When a (110) slab of scandium nickel gallium germanide Sc4Ni2GaGe4 (C2/m) (3.8 Å film) is calculated with DFT (PBEsol), the average distance from each atom to its closest neighbor is 2.463 Å, the slab thickness d between the centres of the outermost atoms is 2.310 Å and the shortest interatomic distance is 2.302 Å. We ran r2SCAN+D3(BJ) on a two-dimensional crystal of GeSeTe (P3m1) (3 layers) and found that its average distance from each atom to its closest neighbor is 2.652 Å, its thickness between the outermost atoms is 16.41 Å and its mean interlayer distance is 6.569 Å. When the PoGa2Se4(100) surface (I4/m) (7.5 Å film) is calculated with r2SCAN meta-GGA, the average distance from each atom to its closest neighbor is 2.445 Å, the slab thickness d between the centres of the outermost atoms is 6.685 Å and the shortest interatomic distance is 2.357 Å. When a (100) slab of potassium manganese telluride KMnTe2 (I-4m2) (8.5 Å film) is calculated with DFT (PBEsol), the average distance from each atom to its closest neighbor is 2.817 Å, the slab thickness d between the centres of the outermost atoms is 7.469 Å and the shortest interatomic distance is 2.495 Å. We ran DFT (PBEsol) on a (110)-oriented film of intermetallic SrCaPtAu (about 8 Å thick, with Pd for the outermost Au) and found that its average distance from each atom to its closest neighbor is 2.999 Å, its thickness between the outermost atoms is 5.488 Å and its nearest-neighbour distance from a substitution site to the rest of the slab is 2.895 Å. We ran r2SCAN meta-GGA on the (010) surface of Hf3ZrC2N2 (C2/m) (6.5 Å film) and found that its average distance from each atom to its closest neighbor is 2.134 Å, its slab thickness d between the centres of the outermost atoms is 4.858 Å and its shortest interatomic distance is 2.096 Å. When the intermetallic Y2Al(010) surface (Pnma) (10.1 Å film) is calculated with r2SCAN meta-GGA, the average distance from each atom to its closest neighbor is 3.091 Å, the slab thickness d between the centres of the outermost atoms is 8.015 Å and the shortest interatomic distance is 3.001 Å. We ran HSE06 hybrid DFT on a (10-10) slab of ZnCN2 (zinc carbodiimide) (R-3m) (9.3 Å film) and found that its average distance from each atom to its closest neighbor is 1.410 Å, its slab thickness d between the centres of the outermost atoms is 9.058 Å and its shortest interatomic distance is 1.184 Å. We ran r2SCAN meta-GGA on a (11-20) slab of hafnium niobium molybdenum carbide Hf2NbMoC4 (R3m) (8.0 Å film) and found that its average distance from each atom to its closest neighbor is 2.109 Å, its slab thickness d between the centres of the outermost atoms is 6.441 Å and its shortest interatomic distance is 1.873 Å. We ran r2SCAN meta-GGA on a (010) slab of zirconium palladium silicide ZrPd2Si2 (Cmc2_1) (11.2 Å film) and found that its average distance from each atom to its closest neighbor is 2.450 Å, its slab thickness d between the centres of the outermost atoms is 10.08 Å and its shortest interatomic distance is 2.320 Å. When the intermetallic HfZr2Ag(110) surface (P4/mmm) (6.7 Å film) is calculated with r2SCAN meta-GGA, the average distance from each atom to its closest neighbor is 2.994 Å, the slab thickness d between the centres of the outermost atoms is 4.458 Å and the shortest interatomic distance is 2.918 Å. When a (11-20) slab of molybdenum gallium boride Mo2GaB (P6_3/mmc) (4.6 Å film) is calculated with r2SCAN meta-GGA, the average distance from each atom to its closest neighbor is 2.230 Å, the slab thickness d between the centres of the outermost atoms is 3.134 Å and the shortest interatomic distance is 2.084 Å.